DFT results

ωB97M-V//ωB97X-D3(BJ) gives gaseous Fe(dmbd)(CO)2 (name: dicarbonyl(2,3-dimethylbutadiene)iron) (remark: a ground state's spin is unsure) a ground-state spin multiplicity of 3. LAK on r2SCAN geometries gives an In atom (bonded to 5 O at 2.09 to 2.31 Å) in amorphous In-Ga-Zn oxide (In:Ga:Zn = 3:1:2) (defect-free, quenched sample 2) (remark: such values missed their lab check, which had only other elements; a learned potential made the glass) a quadrupole coupling C_Q of ¹¹⁵In of -206 MHz. r2SCAN on r2SCAN+rVV10 geometries predicts that the adsorbed product of the step O-H* + SiH2(NHtBu)2 → O-SiH2(NHtBu)* + tBuNH2 on SiO2(101) (α-cristobalite, single SiOH: 4.9 nm⁻²) (θ = 0.61 nm⁻²) (remark: the product may have lower forms) has a shift of the vacuum level by the adsorbate (relative to the adsorbate-free surface) of -0.42 eV. r2SCAN with HSE06 band edges gives a tungsten-on-gallium substitution in α-gallium sesquioxide (μ_W − μ_W(elemental) = 0 eV, μ_Ga − μ_Ga(elemental) = 0 eV) (remark: not checked against measurements) a formation energy with Fermi level at valence band top (charge +3) of -7.76 eV, a formation energy with Fermi level at valence band top (charge +2) of -4.89 eV, a formation energy with Fermi level at valence band top (charge +1) of -1.47 eV, a formation energy with Fermi level at valence band top (charge 0) of 2.73 eV and a formation energy with Fermi level in mid gap of -0.80 eV. r2SCAN with HSE06 band edges gives Pt on Al's site in CuAu-ordered GaAlAs2 (P-4m2) (an ordered alloy, in the growth that favours it most, with chemical potentials relative to the elements of -1.24 eV for Pt and -0.98 eV for Al) (remark: not checked against measurements) a formation energy with Fermi level in mid gap of 2.71 eV. PBEsol ΔSCF on r2SCAN+rVV10 geometries gives a surface Co atom (bonded to H and 9 Co; level with the adsorbate-free surface's top heavy atom; one of 4 alike) beside reacted H2S (split into S (on Co) and 2 × H (on Co)) on uncovered (0001) face of cobalt (θ = 1.19 nm⁻²) (remark: other products may be lower; about the mean of a spin-split line) a core-level Co 2p3/2 binding-energy shift (relative to the substrate's own line) of -0.15 eV. HSE06 gives wurtzite AlN with 12.5% B and 12.5% Gd on the cation sublattice (0 GPa, Al36B6Gd6N48 quasirandom supercell, single configuration) (remark: not checked against measurements) a lattice constant a of 3.170 Å and a lattice constant c of 5.010 Å. HSE06 on r2SCAN geometries predicts that an O atom (bonded to 1 In and 2 Ga; 3.25 Å from the defect) at interstitial H (charge +1; as a hydroxyl; nearest metals Ga at 2.5 Å, Ga at 2.7 Å, In at 2.7 Å, In at 2.7 Å and Ga at 2.8 Å) in amorphous In-Ga oxide (In:Ga = 1:1) (remark: such values missed their lab check; a learned potential made the glass) has a quadrupole coupling C_Q of ¹⁷O of 6.25 MHz. ωB97M-V/SMD//B3LYP-D4 predicts that the cleavage of the In–Sb bond by HBr in water for the InCl2(H2O)-SbH2 cluster model of InSb (extra explicit H2O: 3, etchant: 1 mol/L, preassociated, pathway: metal binds incoming ligand first) (remark: this method missed its lab check; includes the metal's uptake of water; the metal may hold too few waters) has a Gibbs energy of the product complex relative to the separated reactants (25 °C) of -1.9 kJ/mol. r2SCAN gives an O atom (bonded to 3 Ga; 3.38 Å from the defect) at interstitial H (charge +1; as a hydroxyl; nearest metals Ga at 2.4 Å, Zn at 2.4 Å, Ga at 2.6 Å, Ga at 3.1 Å and Ga at 3.2 Å) in amorphous ternary oxide containing gallium and zinc in a mole ratio of 5 to 1 (remark: such values missed their lab check; a learned potential made the glass) a quadrupole coupling C_Q of ¹⁷O of 5.68 MHz and a field-gradient asymmetry η of 0.58. ωB97M-V//ωB97X-D3(BJ) predicts that the gas-phase dissociation HfCl3(OPh)⁺ → HfCl2(OPh) + Cl⁺ (remark: not checked against measurements) has a dissociation energy at 0 K of 9.81 eV. scalar-relativistic LDA gives an isolated Na⁰–Ru⁰ atom pair (lowest electronic state found, classical scattering, repulsive part of the potential, vs. center-of-mass energy) (remark: not checked against measurements) a momentum-transfer cross section (at 100 eV) of 3.33 Å², a momentum-transfer cross section (at 300 eV) of 1.94 Å², a momentum-transfer cross section (at 1000 eV) of 0.966 Å² and a momentum-transfer cross section (at 3000 eV) of 0.457 Å². r2SCAN gives polar orthorhombic (Pca21) ZrO2 with Mg on 3.12% of the cation sites and Nb on 6.25% of the cation sites (0 GPa, Zr29Nb2MgO64 quasirandom supercell, single configuration) (remark: not checked against measurements) a mean optical permittivity of 5.08. ωB97M-V//ωB97X-D3(BJ) gives the gas-phase dissociative electron attachment e⁻ + 4-CF3C6H4NH2 → C7H4F3 (SMILES FC(F)(F)c1cc[c]cc1) + NH2⁻ (parent molecule: 4-(trifluoromethyl)aniline) (remark: not checked against measurements) a thermochemical threshold energy at 0 K of 3.92 eV. r2SCAN predicts that an O atom (bonded to 2 In and 1 Ga; 1.58 Å from the defect) at interstitial H (charge -1; as a hydroxyl; nearest metals Ga at 2.4 Å, Zn at 2.6 Å, In at 2.8 Å, In at 2.9 Å and Ga at 3.2 Å) in non-crystalline In–Ga–Zn oxide with [In]:[Ga]:[Zn] = 1:4:1 (remark: not checked against measurements; a learned potential made the glass; metals trap two of the electrons, and in HSE06 such forms are almost never as stable as charge +1; without the cell's charged background, about 0.2 eV higher per unit of positive charge; with the core hole its sign may differ) has an initial-state O 1s binding-energy shift (relative to its element's mean in the defect-free film) of -0.25 eV and an initial-state O 1s binding-energy shift (relative to the same atom without the defect) of -0.37 eV. LC-ωPBE-D3(BJ)/SMD//B3LYP-D4 gives the aqueous cleavage of the Ge-O bond of Ge(GeH3)3-OGeH3 (a cluster model of germanium's native oxide) by OH⁻ (3 extra explicit H2O, [etchant] = 1 M, associative pathway) (remark: this method missed its lab check; the change with temperature is unreliable; rough, as its top isn't a saddle) a log10 of the Eyring rate per bond in s⁻¹ (80 °C, 1 mol/L of etchant) of 5.6.